Calculated properties

formula & symmetry & system & method & remark & result \\
\hline
thermal ALD of ScSi on Sc/Si-terminated ScSi(010) (axes c < a < b) from Sc(Me-amd)3, then SiHCl3, then H2 & - & doses: 10 Pa for 2 s then 100 Pa for 10 s then 100 Pa for 10 s, with 5 s purges, Me-amd: N,N'-dimethylacetamidinate & a mean-field microkinetic model on optB88-vdW//rev-vdW-DF2 (worse than guessing on published processes) & this model missed its lab check; the model has no silicide that is richer in Si; the model has no sink for the precursor's carbon, so any that stays limits growth; some by-products' volatility is assumed; saturation is unsure, as dense layers rebuild the surface; no growth of ScSi, with solid SiC favoured; that may be false, as this functional puts deposition too far uphill & net Sc loading per cycle at T = 100 °C 0.00 atoms/nm² \\
amorphous indium gallium zinc oxide with an atomic ratio of In:Ga:Zn = 1:4:1 & - & O atom (bonded to 3 Ga at 1.82 to 1.93 Å), defect-free, quenched sample 8 & r²SCAN & such values missed their lab check; a learned potential made the glass & ¹⁷O quadrupolar coupling constant C_Q 4.83 MHz; η (EFG) 0.46 \\
4H-SiC(0001), with one OH on each top Si atom & - & band of the O-H stretch of hydrogen-bonded OH bonded to Si (the 2nd highest in wavenumber of 3 such; one mode per cell) at the reacting site after the step O-H* + HfCl4 → O-HfCl3* + HCl, 1.0 nm² cell & PBEsol & not checked against measurements; an idealized termination; the product may have lower forms; rough, from few k-points & sum of the two in-plane components of the infrared intensity per cell 520 km/mol \\
reaction SiH4* → SiH3* + H* on Si-terminated tetragonal MoSi2(112) precovered with 3.6 (Cp) per nm² & - & 1.65 nm² cell & rev-vdW-DF2 & this method missed its lab check on clean surfaces' barriers; the barrier may be too high, as the path starts above the reactants' lowest state; the layer rearranges into a higher form than its reference, and a lower one may exist; the search may have missed a lower arrangement of the layer; the clean surface's cell may differ in width; it binds differently on the clean surface & E_TS(covered) − E_TS(clean), both relative to the gas phase 0.62 eV \\
monoclinic HfO2 & P21/c & Sc on Hf's site next to Ta on Hf's site, charge -1, spin 1/2, about C1 symmetry, nucleus: Hf with 7 O at 2.05 to 2.25 Å, 3.44 Å from the atom with the most spin & HSE06 & hardly checked against measurements for such a metal; the isotropic part lacks core polarization & A_iso(¹⁷⁷Hf) 12.6 MHz; ¹⁷⁷Hf anisotropic hyperfine parameter b (A∥ = a + 2b) 0.29 MHz \\
OsSi & Pm-3m & - & r²SCAN & not checked against measurements & bulk ballistic conductance per unit area along [010] at 300 K 0.434 ×10¹⁵ S/m² \\
rock salt AlN with Li on 4.17% of the cation sites and Hf on 8.33% of the cation sites & - & stress-free, one quasi-random Al42Hf4Li2N48 cell & r2SCAN+rVV10 & this method missed its lab check & relative energy with respect to the wurtzite phase 233.2 meV per formula unit \\
gas-phase oxidative addition TaHCp2 + CH3OH → TaH2(CH3O)Cp2 & - & - & transition-state theory with Eckart tunneling on PBE0-D3(BJ)//ωB97X-D3(BJ) & the same calculation in ωB97M-V missed its lab check on rates; needs a change of spin, so may be far slower; may be far slower at low pressure; a path in another spin may be far faster; strong spin-orbit coupling is left out & log₁₀ k_∞ at 100 °C (singlet PES, k_∞ in cm³ molec⁻¹ s⁻¹) -15.5; log₁₀ k_∞ at 200 °C (singlet PES, k_∞ in cm³ molec⁻¹ s⁻¹) -15.5; log₁₀ k_∞ at 300 °C (singlet PES, k_∞ in cm³ molec⁻¹ s⁻¹) -15.4; log₁₀ k_∞ at 400 °C (singlet PES, k_∞ in cm³ molec⁻¹ s⁻¹) -15.3 \\
an O vacancy with added S near the interface of amorphous Al2O3 on amorphous InGaZn4O7 & - & 0.2 Å into the amorphous Al2O3 from interface 1 & HISS & one site in one model; a nearby site is lower; a lower state of another sort isn't counted; a lower structure may be missing; the passivant doesn't stay bonded at the defect; includes a wider rearrangement of the stack; not checked against measurements & defect passivation reaction energy, orthorhombic S8 chemical-potential reference, exothermic negative, E_F at midgap of amorphous InGaZn4O7 -0.62 eV; passivation energy by reaction with H2S and release of H2, negative if exothermic, Fermi level at midgap of amorphous InGaZn4O7 -0.13 eV \\
elementary step SiH3CH3* → SiH2CH3* + H* on NiSi(111) (Ni/Si termination) precovered with 1.9 cyclopentadienyl (Cp) per nm² & - & 1.54 nm² cell & r2SCAN+rVV10//rev-vdW-DF2 & not checked against measurements; an adsorbed state may be short-lived & surface reaction energy ΔE, each adsorbate in its own cell -1.40 eV \\
α-Ga2O3 (R-3c) with Mo on 3.12% of the Ga sites (1.3×10²¹ cm⁻³) & - & periodic array of neutral dopants, at the undoped r2SCAN lattice, no spin-orbit coupling & TASK on r2SCAN geometries & not checked against measurements & centroid of the minority-spin Mo d resonance in the conduction band, measured from the valence band maximum 6.55 eV; lower edge of the minority-spin Mo d resonance in the conduction band relative to the valence band maximum 6.46 eV; top of the minority-spin Mo d-derived conduction-band states, measured from the valence band maximum 6.76 eV; electron occupancy of the spin-down (minority) Mo d level in the conduction band 0.0 %; Mo projection of the minority-spin Mo d-like band in the CB 74 % \\
WC & P-6m2 & vacancy-mediated Ge diffusion, on W's site, paired with a vacancy of W & RPBE on r2SCAN geometries & not checked against measurements & impurity–vacancy binding energy (positive if attractive) 0.73 eV \\
amorphous indium gallium zinc oxide with an atomic ratio of In:Ga:Zn = 4:1:1 & - & H atom (of a hydroxyl; nearest O at 0.986 and 1.74 Å; its O has Ga at 2.12 Å (which has 5 O), In at 2.19 Å (6 O), In at 2.29 Å (6 O)) at interstitial H (charge +1; as a hydroxyl; nearest metals Ga at 2.7 Å, Ga at 2.7 Å, In at 2.8 Å, In at 2.8 Å and In at 3.0 Å) & HSE06 on r2SCAN geometries & such values missed their lab check, which had only other elements; a learned potential made the glass & nuclear quadrupole coupling constant C_Q of ²H 0.230 MHz; η (EFG) 0.03 \\
initially bare GaAs(110), after adsorbing 17.7 H per nm² & - & removal of one surface atom as GaH2(g), 1.35 nm² cell & HSE06//r2SCAN+rVV10 & not checked against measurements; a rebuilt layer, which a real surface needn't reach; an upper bound & removal energy at the easiest site found, with any ligands taken from the surface 3.91 eV \\
amorphous Ga-Zn oxide (Ga:Zn = 1:5) & - & Zn atom (bonded to 4 O; 3.69 Å from the defect) at interstitial H (charge -1; as a hydroxyl; nearest metals Ga at 2.4 Å, Zn at 2.4 Å, Zn at 2.8 Å, Zn at 3.0 Å and Zn at 3.1 Å) & r²SCAN & such values missed their lab check; a learned potential made the glass; metals trap two of the electrons, and in HSE06 such forms are almost never as stable as charge +1; includes a lasting rearrangement of the glass & QCC C_Q for Zn-67 8.6 MHz; η (EFG) 0.72 \\
amorphous indium gallium zinc oxide with an atomic ratio of In:Ga:Zn = 2:3:1 & - & O atom (bonded to 1 In and 2 Ga; 3.23 Å from the defect) at interstitial H (charge +1; as a hydroxyl; nearest metals Ga at 2.3 Å, Ga at 2.6 Å, In at 2.6 Å, In at 3.0 Å and Ga at 3.0 Å) & HSE06 on r2SCAN geometries & such values missed their lab check; a learned potential made the glass & ¹⁷O quadrupolar coupling constant C_Q 4.38 MHz \\
BP (F-43m) with Ge on 6.25% of the P sites (2.7×10²¹ cm⁻³) & - & periodic array of neutral dopants, at the undoped r2SCAN lattice, no spin-orbit coupling & r²SCAN & the same calculation in HSE06 missed its lab check & optical hole mass with E_F shifted rigidly in the undoped host bands to give the same hole count 0.446 m_0; ħω_p (unscreened, undoped host in the RBA, equal hole density) 2.88 eV \\
HfZrO4 & Pc & La_Zr-W_Hf pair, polar orthorhombic phase, Hf and Zr in alternate (001) planes, charge -3, spin 1, about C1 symmetry, nucleus: O with 1 Hf at 2.02 Å, 1 W at 2.10 Å and 1 La at 2.40 Å, 2.1 Å from the atom with the most spin & r2SCAN on HSE06 geometries & in a test radical the isotropic part was over 25% off the all-electron value & ¹⁷O isotropic hyperfine coupling constant -5.20 MHz; ¹⁷O anisotropic HFCC A_aniso (A∥ = A_iso + 2A_aniso) 2.20 MHz \\
H transfer to the surface (N(CH3)2* → CH3NCH2* + H*) on the Al-terminated Al3Ti(110) slab with a preadsorbed C layer of 11.4 atoms nm⁻² & - & 1.4 nm² cell & RPBE//rev-vdW-DF2 & not checked against measurements; the surface itself rearranges; an adsorbed state may be short-lived; may include a further rebuilding of the surface & surface reaction energy ΔE, each adsorbate in its own cell 0.61 eV \\
RuSi & Pm-3m & bound Ar–vacancy pair, with the vacancy on the Si site,, Ar next to 8 Ru and 6 Si & r²SCAN & - & Ar Bader charge -0.20 e; volume of the Ar atom's Bader basin 12.7 Å^3 \\
silicon-rich amorphous SiN:H containing 13 at.% hydrogen (modeled as Si52N56H16) & - & reaction Si-Si + NH3 → Si-NH2 + H-Si of one molecule with one Si-Si bond, at one 2.34 Å bond picked as typical, with the attacked Si bonded to 3 N and 1 Si, and the leaving Si to 2 N and 2 Si at angles of 98°, 118° and 121° to the bond, before the molecule comes & r2SCAN+rVV10 & the glass is a bond-switching model & q_Bader(attacked Si) 2.14 e; q_Bader(leaving Si) 1.75 e \\
monoclinic ZrO2 & P21/c & La_Zr-Nb_Zr pair, charge -1, spin 1/2, about C1 symmetry, nucleus: O with 1 Nb at 1.98 Å, 1 Zr at 2.01 Å and 1 La at 2.27 Å, 1.98 Å from the atom with the most spin & HSE06 & - & ¹⁷O isotropic hyperfine coupling constant 2.24 MHz; ¹⁷O anisotropic HFCC A_aniso (A∥ = A_iso + 2A_aniso) -1.84 MHz; electric quadrupole interaction constant eQV_zz/h of O-17 2.15 MHz; quadrupole asymmetry parameter 0.63; integrated spin magnetization in the atom's Voronoi volume 0.010 electrons; atomic p spin population ρ_p (PAW sphere) -0.005 electrons \\
amorphous ternary oxide containing indium and zinc in a mole ratio of 1 to 1 & - & In atom (bonded to 5 O; 3.75 Å from the defect) at an O vacancy (charge 0; the missing O was bonded to 1 In and 3 Zn; nearest metals In at 1.5 Å, Zn at 1.9 Å, Zn at 2.2 Å, Zn at 2.9 Å and Zn at 3.3 Å) & HSE06 on r2SCAN geometries & such values missed their lab check, which had only other elements; a learned potential made the glass & nuclear quadrupole interaction constant C_Q(¹¹⁵In) -118 MHz \\
bare Ir(111) & - & Co atom (bonded to 4 C, and to 2 Ir of the surface) of intact adsorbed dicobalt hexacarbonyl tert-butylacetylene, coverage 0.63 per nm² & RPBE ΔSCF on r2SCAN+rVV10 geometries & its lab check passed, but had no case like this; partly dissociated, with a bond stretched by over 18%; its calibration, in a metal, may not carry over; at best metastable, as a reacted form is lower; less sure for a transition metal in a compound & Co 2p3/2 binding energy (referenced to the Fermi level, calibrated to one measured line) 778.89 eV \\
aqueous cleavage of the Ge-Ge bond of Ge(OH)2-Ge on an edge of a ten-atom cage cut from germanium and capped with H, as on a (100) face (a cluster model of germanium) by water & - & 3 further explicit waters, in pure water, direct path with no adduct & PBE0-D3(BJ)/SMD//B3LYP-D4 & this method missed its lab check; the change with temperature is unreliable; rough, as its top isn't a saddle; ωB97M-V's barriers for Ge and SiGe are far above those from measured etch rates & log10 k (Eyring, per bond, k in s⁻¹, 80 °C, pure water) -7.6; log10 k (Eyring, per bond, k in s⁻¹, 160 °C, pure water) -5.4 \\
Zr–O bond cleavage in ZrF3-OZr(OH)3 (a cluster model of ZrO2) by H3PO4 in aqueous solution & - & 3 further explicit waters, etchant at 1 mol/L, a path on which the metal first binds the new group & LC-ωPBE-D3(BJ)/SMD//B3LYP-D4 & this method missed its lab check; the change with temperature is unreliable; the metal has fewer neighbors than in many solids, so may react far more easily than its film; the metal may hold too few waters; ωB97M-V's barriers on metals are below measured ones; forms with a further bridge, which can be much lower, were left out & log10 of the Eyring rate constant per bond (s⁻¹) at 80 °C and 1 M etchant 5.9; log10 of the Eyring rate constant per bond (s⁻¹) at 160 °C and 1 M etchant 7.3 \\
HCl-dosed clean amorphous InGaZnO4, 7.7 HCl/nm² & - & recoil ejection of ZnCl from the surface, kick along the outward normal to the group ZnCl as a whole with ligands that it shared with its neighbours, which has 1 Zn-O, 2 Zn-Cl and 1 Cl-Zn bonds to the surface and whose Zn lies 0.91 Å below the highest atom, 1.16 nm² cell at 0 K, one trajectory after a recoil of 5.208 eV, the departing fragment being the kicked atoms with any ligands that hung on them, less any that have broken away & r2SCAN molecular dynamics & may be off, as the trajectory didn't conserve energy well; a learned potential made the glass & kinetic energy of the leaving fragment in the normal direction, t = 227.8 fs 0.36 eV; kinetic energy of the leaving fragment in the normal direction, t = 284.8 fs 0.18 eV \\
(101) surface of α-cristobalite SiO2 with 4.9 Q³ silanols/nm² & - & band of the O-H stretch of weakly hydrogen-bonded OH bonded to Si (3 modes per cell) at the reacting site after the step O-SiMe3* + SiCl4 → O-SiCl3* + SiMe3Cl (earlier: SiMe3(NMe2) binds at O-H and loses NMe2 as HNMe2), 1.6 nm² cell & HSE06-D3(BJ) & the product may have lower forms & ⟨d⟩ of the stretching bonds 0.960 Å \\
pristine aluminum (111) substrate & - & Si atom (bonded to Cl and Si, and to Al of the surface) of intact adsorbed Si2Cl6, coverage 0.91 per nm² & r2SCAN on r2SCAN+rVV10 geometries & partly dissociated, with a bond stretched by over 18%; at best metastable, as a reacted form is lower & ground-state q_Bader(Si) 0.81 e; Bader atomic charge q(Si) in the core-hole final state, hole charge counted 0.19 e; number of electrons gained by the adsorbate on core-hole formation from Bader analysis, which overestimates the charge transfer 0.71 \\
amorphous ternary oxide containing indium and gallium in a mole ratio of 1 to 2 & - & Ga atom (bonded to 4 O; 3.48 Å from the defect) at an O vacancy (charge +2; the missing O was bonded to 3 Ga; nearest metals Ga at 1.8 Å, Ga at 2.1 Å, Ga at 2.8 Å, In at 3.1 Å and Ga at 3.5 Å) & r²SCAN & such values missed their lab check; a learned potential made the glass & ⁷¹Ga quadrupolar coupling constant C_Q 19.9 MHz; η (EFG) 0.57 \\
reaction AlCpCl* → AlCl* + (Cp)* on Al/Cu-terminated η2-CuAl(001) (axes b < c < a) & - & - & rev-vdW-DF2 & this method puts whole depositions too far uphill & surface reaction energy ΔE, each adsorbate in its own cell -0.30 eV \\
the gas-phase dissociative ionization e⁻ + LaH(NEtMe)2 → LaH(NEtMe) + NEtMe⁺ (rearranged) + 2 e⁻ & - & - & ωB97M-V//ωB97X-D3(BJ) & not checked against measurements & thermochemical onset at 0 K 8.79 eV \\